HSE06 run on VMoN in P31m finished: D(E) averaged from about 0.2 eV below to about 0.2 eV above EF = 0.534 states/eV per atom
PBEsol run on MoZn2 in R-3m, same cell size and shape as MoPd2 finished: D(E) averaged from about 0.2 eV below to about 0.2 eV above EF = 0.534 states/eV per atom, ⟨vF⟩ = 5.167 10⁵ m/s, polarization-averaged intraband plasma energy = 5.345 eV, basal-plane Drude plasma energy ħω_p = 5.814 eV, intraband plasma energy for polarisation parallel to the c axis = 4.253 eV, ρ0λ averaged over transport directions = 9.948 10⁻¹⁶ Ω m²
r2SCAN+rVV10 run on IrNi in Pmmn, same cell size and shape as IrRh finished: D(E) averaged from about 0.2 eV below to about 0.2 eV above EF = 1.420 states/eV per atom, ⟨vF⟩ = 2.525 10⁵ m/s, polarization-averaged intraband plasma energy = 4.988 eV, ρ0λ averaged over transport directions = 7.002 10⁻¹⁶ Ω m²
PBEsol run on LaScS2 in R-3m finished: D(E) averaged from about 0.2 eV below to about 0.2 eV above EF = 0.499 states/eV per atom, ⟨vF⟩ = 5.953 10⁵ m/s, isotropic shear modulus μ (Hill approximation) = 48.65 GPa, Young's modulus E in the Hill approximation = 125.1 GPa, single-crystal elastic constant C11 = 154.4 GPa, single-crystal elastic constant C12 = 45.14 GPa
vdW-DF2 run on Ta4Au in I4/m, +2% biaxial strain in the (110) plane finished: D(E) averaged from about 0.2 eV below to about 0.2 eV above EF = 0.884 states/eV per atom, elastic strain energy = 10.19 meV/atom, half-trace of the in-plane stress tensor (compression negative) = 4.019 GPa
r2SCAN run on Y2SnAlC in P4/mmm finished: D(E) averaged from about 0.2 eV below to about 0.2 eV above EF = 0.464 states/eV per atom
LDA run on CuAg2Al in I4/mmm, same cell size and shape as CuAg2In finished: D(E) averaged from about 0.2 eV below to about 0.2 eV above EF = 0.321 states/eV per atom, ⟨vF⟩ = 10.74 10⁵ m/s
LDA run on CuGa2Te4 in P-42m finished: D(E) averaged from about 0.2 eV below to about 0.2 eV above EF = 0.498 states/eV per atom
r2SCAN run on Nd2Ni2GeSi in P-6m2 finished: D(E) averaged from about 0.2 eV below to about 0.2 eV above EF = 0.986 states/eV per atom, spin polarisation near the Fermi level = -14.88 %, largest on-site spin moment = 3.132 μB
LDA run on MoIrZn in P4mm finished: D(E) averaged from about 0.2 eV below to about 0.2 eV above EF = 0.382 states/eV per atom
PBEsol run on Nb3VZn2C2 in P3m1 finished: D(E) averaged from about 0.2 eV below to about 0.2 eV above EF = 0.457 states/eV per atom, isotropic shear modulus μ (Hill approximation) = 98.62 GPa, Young's modulus E in the Hill approximation = 248.3 GPa, single-crystal elastic constant C11 = 313.7 GPa, single-crystal elastic constant C12 = 108.1 GPa, single-crystal elastic constant C13 = 115.8 GPa
HSE12 run on ZnPt2Si2 in C2/m finished: D(E) averaged from about 0.2 eV below to about 0.2 eV above EF = 0.202 states/eV per atom
LDA run on V4MgC2Sb in P-6m2 finished: D(E) averaged from about 0.2 eV below to about 0.2 eV above EF = 0.781 states/eV per atom
r2SCAN+SOC run on NbTi3Sb2P2 in P3m1, -1.5% [0001] uniaxial strain finished: D(E) averaged from about 0.2 eV below to about 0.2 eV above EF = 0.396 states/eV per atom
optB88-vdW run on TiPd in P4/nmm, same cell size and shape as TiAg finished: D(E) averaged from about 0.2 eV below to about 0.2 eV above EF = 1.037 states/eV per atom, ⟨vF⟩ = 2.541 10⁵ m/s
TM run on famatinite Cu3SbS4 in I-42m, under biaxial strain of +2.4% in the (100) plane, other dimensions fixed finished: D(E) averaged from about 0.2 eV below to about 0.2 eV above EF = 0.219 states/eV per atom